DFT results

- Pb4MgSe5 (I4), temperature: 600, bands: hse06, carriers: electrons, doping: 19: strained cells' stresses (r2SCAN+rVV10) P-wave modulus M as provided to AMSET 86 GPa
- KBaYMoO6 (F-43m), temperature: 900, bands: hse06, carriers: electrons, doping: 19: strained cells' stresses (r2SCAN) P-wave modulus M as provided to AMSET 250 GPa
- HgZn2S3 (Fdd2): strained cells' stresses (r2SCAN) P-wave modulus M as provided to AMSET 107 GPa
- In4Se3 (Pnnm, orthorhombic), temperature: 600, bands: hse06, carriers: holes, doping: 19: strained cells' stresses (r2SCAN) P-wave modulus M as provided to AMSET 50 GPa
- CuAu3Ga2Al2Te8 (P-4, tetragonal): strained cells' stresses (r2SCAN) P-wave modulus M as provided to AMSET 84 GPa
- NaCu2AsSe4 (I-42m, tetragonal), temperature: 600, bands: hse06, carriers: holes, doping: 19: strained cells' stresses (r2SCAN) P-wave modulus M as provided to AMSET 68 GPa
- TlIn3S3 (Pnnm, orthorhombic), temperature: 600, bands: hse06, carriers: holes, doping: 19: strained cells' stresses (r2SCAN+rVV10) P-wave modulus M as provided to AMSET 64 GPa
- BaGe2P2 (P42mc), temperature: 300, bands: hse06, carriers: holes, doping: 19: strained cells' stresses (r2SCAN+rVV10) P-wave modulus M as provided to AMSET 105 GPa
- PbCuScS3 (Cmcm, orthorhombic), temperature: 900, bands: hse06, carriers: electrons, doping: 19: strained cells' stresses (r2SCAN) P-wave modulus M as provided to AMSET 97 GPa
- CuAuSiTe3 (Cc, monoclinic), temperature: 600, bands: hse06, carriers: electrons, doping: 19: strained cells' stresses (r2SCAN) P-wave modulus M as provided to AMSET 89 GPa
- Rb2GaAlSn4 (P21), temperature: 900, bands: hse06, carriers: electrons, doping: 19: strained cells' stresses (r2SCAN) P-wave modulus M as provided to AMSET 73 GPa
- MgPo (P63mc): strained cells' stresses (r2SCAN+rVV10) P-wave modulus M as provided to AMSET 47 GPa
- LaOSe (I41/acd), temperature: 900, bands: hse06, carriers: electrons, doping: 19: strained cells' stresses (r2SCAN) P-wave modulus M as provided to AMSET 143 GPa
- ScTeS (P-1, triclinic), temperature: 600, bands: hse06, carriers: holes, doping: 19: strained cells' stresses (r2SCAN) P-wave modulus M as provided to AMSET 43 GPa
- Y3Au3Sb4 (I-43d), temperature: 600, bands: hse06, carriers: holes, doping: 19: strained cells' stresses (r2SCAN+rVV10) P-wave modulus M as provided to AMSET 151 GPa
- BaSnP2 (I-42d, tetragonal), temperature: 600, bands: hse06, carriers: electrons, doping: 19: strained cells' stresses (r2SCAN+rVV10) P-wave modulus M as provided to AMSET 64 GPa